Compound	System	Theory	Remark	O K-edge XAS peak cross-section (1st of 4 peaks) [Mb]	O K-edge XAS peak cross-section (peak 2 of 4) [Mb]	Absolute height of the 3rd of 4 oxygen K-edge absorption peaks [Mb]	Oxygen K-edge X-ray absorption cross section at peak 4 of 4 [Mb]
amorphous InGaZnO4	O atom (neighbours Ga at 1.83 Å (which has 4 O), Zn at 1.95 Å (4 O), In at 2.06 Å (5 O); 2.53 Å from the defect) at an O vacancy (charge 0; the missing O was bonded to 1 In and 2 Zn; nearest metals Zn at 1.9 Å, In at 1.9 Å, Zn at 2.3 Å, Ga at 2.8 Å and Ga at 3.0 Å), 1 eV broadening, energy scale calibrated to ZnO's measured peak	LAK with a full core hole on r²SCAN geometries	not checked against measurements; a learned potential made the glass	0.71	0.77	0.88	0.36
amorphous oxide with a metal composition of In:Ga:Zn = 5:1:3	O atom (neighbours Zn at 2.00 Å (which has 4 O), In at 2.17 Å (6 O), In at 2.17 Å (5 O), In at 2.20 Å (5 O); 2.75 Å from the defect) at an O vacancy (charge +2; the missing O was bonded to 3 In and 1 Zn; nearest metals In at 2.3 Å, In at 2.3 Å, Zn at 2.6 Å, In at 2.6 Å and In at 3.7 Å), convolved with a 1 eV broadening function, energies calibrated on the observed peak of ZnO	LAK with a full core hole on r²SCAN geometries	not checked against measurements; a learned potential made the glass	0.66	0.64	0.81	0.55